{"compound": "ordered Ga0.75Al0.25P", "space_group": "I-42m", "system": "(102) surface", "method": "r2SCAN meta-GGA", "ionization potential (IP) [eV]": 5.67}
{"compound": "Ag3DyTe3", "space_group": "R-3", "system": "(10-11) surface", "method": "r2SCAN+rVV10", "remark": "a learned potential puts a cut that couldn't be used 0.06 J/m² lower; 4f levels left out", "χ (semilocal DFT) [eV]": 3.69, "semilocal IP [eV]": 5.04}
{"compound": "K27Li4NaSi32", "space_group": "R3", "method": "r2SCAN meta-GGA", "density ρ [g/cm³]": 1.70, "energy above the lowest-energy combination of other phases [meV per atom]": 7, "cohesion energy [eV/atom]": 2.97}
{"compound": "CaSi2Te6Y", "space_group": "P2_1", "system": "(10-1) surface", "method": "r2SCAN+rVV10", "work function [eV]": 5.32}
{"compound": "PtRu", "space_group": "P4/nmm", "method": "r2SCAN meta-GGA", "density ρ [g/cm³]": 17.09, "energy above the lowest-energy combination of other phases [meV per atom]": -10, "cohesion energy [eV/atom]": 6.03, "DOS at the Fermi level [per eV per atom]": 0.84}
{"compound": "AlAs12Ga3In8", "space_group": "I-4", "system": "(106) surface", "method": "r2SCAN meta-GGA", "specific surface energy [J/m²]": 0.62}
{"compound": "GaGeNb", "space_group": "Cmcm", "method": "PBE0", "volume [Å3/atom]": 16.1}
{"compound": "K13S40Sc24", "space_group": "Cm", "method": "r2SCAN+rVV10", "K0 [GPa]": 62}